DFT results

[DFT (LDA)] CoNiO₂ (R3̄m), point defect Fe_Co, 1 out of 7: density of states within about 0.4 eV of the Fermi level = 0.755 states/eV per atom, spin polarisation near the Fermi level = -11.98 %, net spin moment of the cell = 1.061 μB, largest spin moment on one atom = 1.257 μB
[rev-vdW-DF2] PtHfS₂Te₂ (Pm), point defect P_S (next to 1 Hf and 2 Pt), 1 out of 8: density of states within about 0.4 eV of the Fermi level = 0.275 states/eV per atom
[DFT-PBE] Pb₃SnGe₄Si₄ (P1): density of states within about 0.4 eV of the Fermi level = 0.269 states/eV per atom
[DFT-PBE] InTi₃O₆ (R3): density of states within about 0.4 eV of the Fermi level = 0.567 states/eV per atom, spin polarisation near the Fermi level = 65.22 %, largest spin moment on one atom = 0.713 μB, energy of mixing from Ti2O3 and In2O3 in the R-3c structure = 91.98 meV/atom